{"compound": "trigonal Mg2SiSe4", "space_group": "P-3m1, trigonal", "method": "vdW-DF2", "remark": "doubtful: it includes the strain energy of another functional's geometry", "ΔE_f [eV per atom]": -0.90}